Calculated properties

Au atom migration along the coincidence-matched Rh(111)/TiN(111) heterointerface with Ti-terminated TiN, 16:13 heterointerface supercell, azimuthal angle 13.9°, misfit strain of -0.4% and -0.4% accommodated in TiN by GGA-PBEsol (remark: the same calculation in r2SCAN missed its lab check; an idealized interface; metastable, as the host can rebuild around the defect) => energy of the Au–vacancy pair on the Rh lattice sites above the Au ground-state configuration there 1.35 eV